Simulation summary

Calculations on dittmarite-type KH₂MnPO₅ with DFT (r2SCAN) (remark: not the ground state) yield a volume of 11.4 Å³ per atom.

Calculations on Al₃Co₂ (101̄1) (space group R3̄m) (4.7 Å film) with DFT (r2SCAN) yield a mean distance to the nearest neighbour of 2.364 Å, a distance between the film's outermost nuclei of 3.906 Å and a shortest distance between two atoms of 2.328 Å.